formula	space group	system	method	result
PdAuF4	C2/c	(010) surface, ending in half a plane of Au over 2 F	r²SCAN	local magnetic moment of the topmost Pd atoms 0.61 μB
ReFeP	Pnma	(210) surface, ending in P over Re	r²SCAN	vertical relaxation of surface phosphorus (negative towards the centre of the slab) -0.04 Å